{"formula": "trigonal Ge5Si", "sg": "P31m, trigonal", "xc": "GFN1-xTB (tight binding)", "bulk modulus K [GPa]": 70}
{"formula": "orthorhombic Cd3SSeTe (100) surface", "sg": "Imm2, orthorhombic", "case": "slab thickness = 8.7 Å", "xc": "DFT-PBEsol", "ionization energy [eV]": 5.42}
{"formula": "tetragonal LaYPd6", "sg": "P4/mmm, tetragonal", "case": "neutral vacant Y site, 32-atom supercell, referenced to the pure elements", "xc": "DFT-r2SCAN", "remark": "doubtful", "E_f [eV]": 5.52}
{"formula": "orthorhombic europium diiodide (EuI2)", "sg": "Pbca, orthorhombic", "xc": "HISS", "calculated maximum bandgap in the neighbourhood of the Fermi energy [eV]": 3.993, "calculated energy separation between the highest filled and lowest empty states [eV]": 3.993, "maximum site-projected spin moment [μB]": 6.983}